Calculated properties

The Zr-H pair (Zr on Cu's site and interstitial H) in Cu [No. 225] (supercell with 108 lattice sites) was studied in RPBE on rescaled r2SCAN geometries (remark: not checked against measurements; only an order of magnitude, with no vibrational entropy), where its log₁₀ Keq for the pairing reaction X + Y ⇌ XY at 100 °C (dilute limit, concentrations normalized per host atom) equals 2.2 and its log₁₀ Keq for the pairing reaction X + Y ⇌ XY at 400 °C (dilute limit, concentrations normalized per host atom) equals 1.8.

The B-O pair (interstitial B and interstitial O) in Al [No. 225] (supercell with 108 lattice sites) was studied in PBEsol on rescaled r2SCAN geometries (remark: not checked against measurements; takes r2SCAN's k-mesh correction, which is too large for this functional; only an order of magnitude, with no vibrational entropy), where its log₁₀ Keq for the pairing reaction X + Y ⇌ XY at 100 °C (dilute limit, concentrations normalized per host atom) equals 3.1 and its log₁₀ Keq for the pairing reaction X + Y ⇌ XY at 400 °C (dilute limit, concentrations normalized per host atom) equals 2.2.